Simulation summary

adsorbate-free W(110), surface W atom (bonded to 10 W, and to Ti of the adsorbate; 0.1 Å below the adsorbate-free surface's top heavy atom; W-W 2.66 to 3.27 Å, W-adsorbate Ti 2.55 Å) beside the adsorbed product of the step Ti(NMe2)4 → Ti(NMe2)3* + NMe2*, adsorbed at a surface density of 0.88 × 10¹⁴ per cm²
functional: r²SCAN on r²SCAN+rVV10 geometries
remark: the product may have lower forms
Bader charge on W in the ground state: -0.31 e
net Bader charge of the core-ionized tungsten atom, core-hole charge included: -0.92 e